Within DFT-LDA, Cd$_2$SnPb$_3$Te$_6$ in P$\bar{3}$m1, #164 (17% unlike-species pairs, P$\bar{3}$m1 ordering) (remark: doubtful: it includes the strain energy of another functional's geometry) is found to have a relative energy vs. P3m1 ordering of 0.291 meV per atom.
Within DFT (PBEsol), Mg$_2$SeTe in Pmc2$_1$, #26 (67% unlike-species pairs, Pm ordering) (remark: doubtful: a label or description may not fit the structure that was computed) is found to have a relative energy vs. P3m1 ordering of -11.79 meV per atom.
NbHf$_3$C$_2$Si$_2$ in P$\bar{6}$m2, #187 was studied in WC (remark: doubtful: it includes the strain energy of another functional's geometry), where its relative energy vs. P3m1 ordering equals -1.252 meV per atom.
VTi$_3$C$_2$P$_2$ in P$\bar{6}$m2, #187 (20% unlike-species pairs, P$\bar{6}$m2 ordering) was studied in TM (remark: doubtful: it includes the strain energy of another functional's geometry), where its relative energy vs. P3m1 ordering equals -0.577 meV per atom.